First-principles data

* second intermediate that forms as the OH⁻ ion splits the Si–N bond of an aqueous Si(NH2)3-NH2 cluster used to model Si3N4, 3 further explicit waters, etchant at 1 mol/L, associative path; at this point: adduct: ωB97M-V/SMD//B3LYP-D4 Si–N(leaving group) Wiberg bond index 0.29, IAO partial charge of the central Si 1.73 e, IAO charge q(N) of the leaving atom -0.78 e, Wiberg bond order of the new Si–O bond 0.66
* fifth transition state in the aqueous cleavage of the Si-N bond of Si(NH2)2F-NHSiH3 (a cluster model of silicon nitride) by H2SO4, 3 further explicit waters, etchant at 1 mol/L, its parts already together, associative path; at this point: H transfer: ωB97M-V/SMD//B3LYP-D4 Si–N(leaving group) Wiberg bond index 0.68, IAO partial charge of the central Si 1.79 e, IAO charge q(N) of the leaving atom -1.19 e
* the third transition state in the aqueous cleavage of the Si-N bond of Si(SiH3)(NH2)2-NHSiH3 (a cluster model of silicon-rich nitride) by F⁻, 3 further explicit waters, etchant at 1 mol/L, associative path; at this point: Si-N breaks: ωB97M-V/SMD//B3LYP-D4 (remark: the vibrations don't confirm a saddle) Si–N(leaving group) Wiberg bond index 0.14, IAO partial charge of the central Si 1.47 e, IAO charge q(N) of the leaving atom -1.01 e
* second transition state for H3PO4-assisted hydrolysis of the Si–N bond in the silicon nitride cluster model SiF3-NHSiH3 in aqueous solution, 3 further explicit waters, etchant at 1 mol/L, associative path; at this point: 2 H transfers: ωB97M-V/SMD//B3LYP-D4 Si–N(leaving group) Wiberg bond index 0.64, IAO partial charge of the central Si 1.98 e, IAO charge q(N) of the leaving atom -1.10 e
* first intermediate in the aqueous cleavage of the Si-N bond of Si(NHSiH3)2F-NHSiH3 (a cluster model of silicon nitride) by water (helped by ethylenediamine), 3 further explicit waters, etchant at 1 mol/L, associative path; at this point: adduct: ωB97M-V/SMD//B3LYP-D4 Si–N(leaving group) Wiberg bond index 0.75, IAO partial charge of the central Si 1.77 e, IAO charge q(N) of the leaving atom -1.18 e, Wiberg bond order of the new Si–O bond 0.43
* fourth transition state in the aqueous cleavage of the Si-N bond of Si(NH2)2F-NHSiH3 (a cluster model of silicon nitride) by NH2O⁻, 3 further explicit waters, etchant at 1 mol/L, associative path; at this point: H transfer: ωB97M-V/SMD//B3LYP-D4 Si–N(leaving group) Wiberg bond index 0.49, IAO partial charge of the central Si 1.75 e, IAO charge q(N) of the leaving atom -1.03 e
* second TS of Si-N bond scission by H3PO4 in aqueous solution (Si(NH2)3-NHSiF3 cluster model of silicon nitride), 3 further explicit waters, etchant at 1 mol/L, associative path; at this point: 3 H transfers: ωB97M-V/SMD//B3LYP-D4 Si–N(leaving group) Wiberg bond index 0.68, IAO partial charge of the central Si 1.72 e, IAO charge q(N) of the leaving atom -1.21 e
* the second intermediate in the aqueous cleavage of the Si-N bond of Si(NH2)3-NHSiH3 (a cluster model of silicon nitride) by HF2⁻, 3 further explicit waters, etchant at 1 mol/L, associative path; at this point: adduct: ωB97M-V/SMD//B3LYP-D4 Si–N(leaving group) Wiberg bond index 0.54, IAO partial charge of the central Si 1.77 e, IAO charge q(N) of the leaving atom -1.02 e, Wiberg bond order of the new Si–F bond 0.47
* fifth transition state in the aqueous cleavage of the Si-N bond of Si(NH2)3-N(SiH3)2 (a cluster model of silicon nitride) by HF with HCl, 3 further explicit waters, etchant at 1 mol/L, its parts already together, associative path; at this point: 2 H transfers: ωB97M-V/SMD//B3LYP-D4 Si–N(leaving group) Wiberg bond index 0.44, IAO partial charge of the central Si 1.76 e, IAO charge q(N) of the leaving atom -1.10 e
* second transition state in the aqueous cleavage of the Si-N bond of Si(OSiH3)2(OH)-NHSiH3 (a cluster model of silicon oxynitride) by water (helped by H3PO4), 3 further explicit waters, etchant at 1 mol/L, associative path; at this point: H transfer: ωB97M-V/SMD//B3LYP-D4 Si–N(leaving group) Wiberg bond index 0.43, IAO partial charge of the central Si 1.85 e, IAO charge q(N) of the leaving atom -0.93 e
* first transition state for cleavage of the Si-N bond in the silicon nitride cluster model Si(NH2)(OH)2-N(SiH3)2 by aqueous HF2⁻, 3 further explicit waters, etchant at 1 mol/L, associative path; at this point: Si-F forms: ωB97M-V/SMD//B3LYP-D4 Si–N(leaving group) Wiberg bond index 0.75, IAO partial charge of the central Si 1.84 e, IAO charge q(N) of the leaving atom -1.33 e, Wiberg bond index of the forming Si–F bond 0.16
* the third intermediate in the aqueous cleavage of the Si-N bond of SiF3-N(SiH3)2 (a cluster model of silicon nitride) by H2PO4⁻, 3 further explicit waters, etchant at 1 mol/L, associative path; at this point: adduct: ωB97M-V/SMD//B3LYP-D4 Si–N(leaving group) Wiberg bond index 0.62, IAO partial charge of the central Si 1.89 e, IAO charge q(N) of the leaving atom -1.33 e
* first transition structure in the reaction where HF cleaves the Si–N bond of SiH(OH)2–NHSiH3 (a molecular model of silicon nitride) in water, 3 further explicit waters, etchant at 1 mol/L, associative path; at this point: Si-F forms: ωB97M-V/SMD//B3LYP-D4 Si–N(leaving group) Wiberg bond index 0.55, IAO partial charge of the central Si 1.62 e, IAO charge q(N) of the leaving atom -0.96 e, Wiberg bond index of the forming Si–F bond 0.16
* third transition state in the aqueous cleavage of the Si-N bond of Si(NH2)2F-NHSiH3 (a cluster model of silicon nitride) by F⁻, 4 further explicit waters, etchant at 1 mol/L, associative path; at this point: Si-F forms: ωB97M-V/SMD//B3LYP-D4 Si–N(leaving group) Wiberg bond index 0.67, IAO partial charge of the central Si 1.80 e, IAO charge q(N) of the leaving atom -1.20 e, Wiberg bond index of the forming Si–F bond 0.19
* third intermediate in the aqueous cleavage of the Si-N bond of Si(NHSiH3)F2-NHSiH3 (a cluster model of silicon nitride) by water (helped by H3PO4), 3 further explicit waters, etchant at 1 mol/L, associative path; at this point: adduct: ωB97M-V/SMD//B3LYP-D4 Si–N(leaving group) Wiberg bond index 0.50, IAO partial charge of the central Si 1.94 e, IAO charge q(N) of the leaving atom -0.93 e, Wiberg bond order of the new Si–O bond 0.70
* first intermediate in the aqueous cleavage of the Si-N bond of Si(NH2)(OH)2-NH2 (a cluster model of silicon nitride) by acid hydrolysis with H3O⁺, 3 further explicit waters, etchant at 1 mol/L, associative path; at this point: adduct: ωB97M-V/SMD//B3LYP-D4 Si–N(leaving group) Wiberg bond index 0.45, IAO partial charge of the central Si 1.83 e, IAO charge q(N) of the leaving atom -0.77 e